Simulation summary

r2SCAN+rVV10 predicts that trigonal Y3Ag3Bi4 (P3m1) (no spin) has an enthalpy of formation of -0.52 eV atom⁻¹.

DFT (r2SCAN) gives orthorhombic MgAl3SiAs5 (C2221) a volumetric mass density of 3.66 g/cm³, an energy relative to the most stable decomposition products of 15 meV atom⁻¹ and an energy of cohesion of 3.68 eV atom⁻¹.

DFT (PBEsol) predicts that orthorhombic Sc3P2S (Immm) has a phonon-limited resistivity along the most conductive direction at room temperature of 12.81 μΩ cm, an electrical resistivity anisotropy ratio (max/min) of 1.06, a Ziman resistivity ρ_e-ph at T = 77 K of 1.03 μΩ cm, a temperature coefficient of resistivity (TCR) due to electron-phonon scattering at room temperature of 0.411 % per K, an electron momentum relaxation time at room temperature (Drude model) of 18.0 fs and a Drude plasma frequency ω_p from PBEsol of 4.52 eV.

DFT (r2SCAN) gives Li2Ti3N4 (R-3m) a total magnetic moment per atom of 0.00 μ_B/atom.